| formula | system | functional | remark | wall width 2ξ of a tanh profile [Å] |
|---|---|---|---|---|
| (110) boundary between ferroelectric domains with polarizations 180° apart in tetragonal BaTiO3 | -1.5% epitaxial strain, polar axis along the film normal | GGA-PBEsol | the same calculation in r2SCAN+rVV10 missed its lab check | 3.1 |
| (10-10) 180° domain boundary of R3c LiNbO3 | X-wall, c-plane equibiaxial strain of -3% | r²SCAN | - | 1.9 |
| the 180° domain wall on (100) in tetragonal PbTiO3 | with a and b clamped to SrTiO3 | r2SCAN+rVV10 | this method missed its lab check | 3.7 |
| (11-20) 180° domain boundary of R3c LiTaO3 | ferroelectric Y wall, ε11 = ε22 = -3% (3 ∥ polar axis) | r2SCAN+rVV10 | - | 2.7 |